With HSE06 + spin-orbit coupling, we obtain for p-type transport in SiSe (space group Cmc2₁) a thermopower S with 1e+18 carriers/cm³ at 600 K of 594 μV/K, a thermopower S with 1e+19 carriers/cm³ at 600 K of 396 μV/K, a thermopower S with 1e+20 carriers/cm³ at 600 K of 203 μV/K and a thermopower S with 1e+21 carriers/cm³ at 600 K of 56 μV/K.
With r2SCAN meta-GGA, we obtain for pyrite-type PdN₂ (absolute temperature 300 K) a heat-carrier mean free path (median) of 34 nm, a median heat-carrier speed of 2.5 km s⁻¹ and a τ_median of heat-conducting phonons of 12 ps.
With r2SCAN+rVV10, we obtain for cadmium tin arsenide (Cd₂SnAs₄) (space group Pnma) (absolute temperature 300 K) a frequency ω at which the normalized cumulative κL of 100 nm grains reaches 50% of 32 cm⁻¹ and a frequency ω at which the normalized cumulative κL of 100 nm grains reaches 90% of 79 cm⁻¹.
Calculations on CdC₁₀N₂H₈I₂ (space group Cmmm) with r2SCAN and r2SCAN+rVV10 (remark: has imaginary modes) yield an ε_inf of 3.45, an ionic part of the relative permittivity of 1.52, a n of 1.86, an optical anisotropy Δn of 0.262, a normal-incidence reflectance below the band gap of 0.090 and an electronic dipole polarizability of 34.1 Å³ per formula unit.
Calculations on manganese indium tantalum oxide (Mn₂InTaO₆) (space group R3) (absolute temperature 300 K) with r2SCAN+U yield an a-axis lattice thermal conductivity of a single 100 nm grain of 3.4 W m-1 K-1, a b-axis lattice thermal conductivity of a single 100 nm grain of 3.4 W m-1 K-1 and an intragrain lattice thermal conductivity along c for a grain size of 100 nm of 3.2 W m-1 K-1.
Calculations on Ba₃GaO₄F (space group I4/mcm) with r2SCAN meta-GGA yield an average volume per atom of 17 Å³ per atom.
With r2SCAN meta-GGA, we obtain for DyCo(CN)₆ (space group P6₃/mmc) an ω_max of 2265 cm⁻¹, an arithmetic mean of the phonon frequencies of 589 cm⁻¹, a Debye temperature from the mean lattice vibrational frequency of 1131 K, a width of the largest phonon bandgap of 1602 cm⁻¹, a ZPVE of 109.6 meV/atom and a mass-specific isochoric heat capacity at 298 K of 0.633 J/g·K.
Calculations on ZrVSi₂O₇ (space group C2) (absolute temperature 300 K) with r2SCAN+U yield a cubic anharmonic force as a percentage of the harmonic force at classical thermal displacements of 14, a 100 × τ_4ph⁻¹/τ_total⁻¹ for heat-carrying modes of 16 and a 100 × κC/(κP + κC) of 4.